Computed values

With rev-vdW-DF2, we obtain for SiH3Cl on the Ni-terminated (100) surface of δ-Ni2Si (axes b < a < c) bearing 5.7 CO species per nm² (A = 1.05 nm²) (remark: the layer rearranges into a higher form than its reference, and a lower one may exist; it may split as it lands) a shortest bond from adsorbate Si to surface Ni of 2.25 Å, a shortest bond from adsorbate H to surface Ni of 1.56 Å, a longest Si-H bond length within the adsorbate of 1.77 Å and a Si-Cl bond length within the adsorbate of 2.07 Å.